hybrid DFT (HSE06) gives a vacancy–Y defect pair (v_O–Y_Hf) in hafnon (hafnium silicate) (charge 0, spin 1/2, about Cs symmetry, nucleus: Y with 7 O at 2.17 to 2.36 Å, part of the defect, 3.66 Å from the atom with the most spin) (remark: this charge is never the stable one; the isotropic part lacks core polarization) an yttrium-89 principal hyperfine coupling closest to zero of -8.19 MHz, a ⁸⁹Y principal hyperfine coupling constant (intermediate in magnitude) of -8.47 MHz and a ⁸⁹Y HFC principal value (largest in magnitude) of -15.6 MHz.

hybrid DFT (HSE06) predicts that an Y–Ta defect pair (Y_Zr–Ta_Zr) in monoclinic zirconium dioxide (charge +1, spin 1/2, about C1 symmetry, nucleus: Y with 7 O at 2.18 to 2.36 Å, part of the defect, 2.36 Å from the atom with the most spin) (remark: the isotropic part lacks core polarization) has an yttrium-89 principal hyperfine coupling closest to zero of 3.19 MHz, a ⁸⁹Y principal hyperfine coupling constant (intermediate in magnitude) of 3.32 MHz and a ⁸⁹Y HFC principal value (largest in magnitude) of 3.62 MHz.